DFT results

formula; space group; functional; remark; result
InZnYCa; P4mm, no. 99; r2SCAN; -; mean Y spin magnetic moment including the spin polarization it induces 0.20 μB
FeCaP; P4/nmm, no. 129; r2SCAN; -; mean Fe spin magnetic moment including the spin polarization it induces 2.96 μB
TlCr(PO4)2; R-3; r2SCAN; -; mean Cr spin magnetic moment including the spin polarization it induces 1 μB
nickel(II) tungstate; P21/c, no. 14; r²SCAN+U; -; mean Ni spin magnetic moment including the spin polarization it induces 2 μB
TiNiB3; Cmcm; r2SCAN; -; mean Ni spin magnetic moment including the spin polarization it induces 0.32 μB
TlFeF3; Cmmm; r²SCAN+U; -; mean Fe spin magnetic moment including the spin polarization it induces 4 μB
SnMn2Tl3F9; P-3m1, no. 164; r²SCAN+U; -; mean Mn spin magnetic moment including the spin polarization it induces 5 μB
hexagonal perovskite Ru2ZnBa3O9; -; r2SCAN; With all its spins parallel, the crystal lies 259 meV per spin above this order in r2SCAN, which is far more than in the model. So its spins don't follow the model, and none of these values can be relied on; mean Ru spin magnetic moment including the spin polarization it induces 2.77 μB
OsSrRa2O6; I4/m, no. 87; r2SCAN; With all its spins parallel, the crystal lies 7.4 meV per spin above this order in r2SCAN, which is far more than in the model. So its spins don't follow the model, and none of these values can be relied on; mean Os spin magnetic moment including the spin polarization it induces 1.89 μB
CrZnNaCl6; P-31c, no. 163; r²SCAN+U; -; mean Cr spin magnetic moment including the spin polarization it induces 3 μB
PtCoTi; Cmcm, no. 63; r2SCAN; -; mean Co spin magnetic moment including the spin polarization it induces 0.86 μB
CoHo2BaO5; Pnma, no. 62; r²SCAN+U; -; mean Co spin magnetic moment including the spin polarization it induces 3 μB
Sr2ScWO6; P-1; r²SCAN+U; -; mean W spin magnetic moment including the spin polarization it induces 1 μB
rhombohedral lanthanum nickel manganite; R-3, no. 148; r²SCAN+U; -; "mean Ni spin magnetic moment including the spin polarization it induces 2 μB; mean Mn spin magnetic moment including the spin polarization it induces 3 μB"
PtRbF6; P-1, no. 2; r2SCAN; -; mean Pt spin magnetic moment including the spin polarization it induces 1 μB
EuMnBi2; I4/mmm; r²SCAN+U; -; "mean Eu spin magnetic moment including the spin polarization it induces 7.03 μB; mean Mn spin magnetic moment including the spin polarization it induces 4.59 μB"
BaCa2AgF8; P-1; r2SCAN; -; mean Ag spin magnetic moment including the spin polarization it induces 1 μB
CoAcSr2O5; I4/mcm, no. 140; r²SCAN+U; -; mean Co spin magnetic moment including the spin polarization it induces 4 μB
FePO4; Cmcm; r²SCAN+U; -; mean Fe spin magnetic moment including the spin polarization it induces 5 μB
CrWO4; Cmmm; r²SCAN+U; -; "mean Cr spin magnetic moment including the spin polarization it induces 3 μB; mean W spin magnetic moment including the spin polarization it induces 1 μB"
Pd3TiCa2As4; P-4m2, no. 115; r2SCAN; -; mean Ti spin magnetic moment including the spin polarization it induces 0.21 μB
VMgCs2F6; Fm-3m, no. 225; r²SCAN+U; -; mean V spin magnetic moment including the spin polarization it induces 3 μB
InV3Sb5; P6/mmm, no. 191; r2SCAN; -; mean V spin magnetic moment including the spin polarization it induces 0.85 μB
Al2W3V3; R32, no. 155; r2SCAN; -; mean V spin magnetic moment including the spin polarization it induces 0.28 μB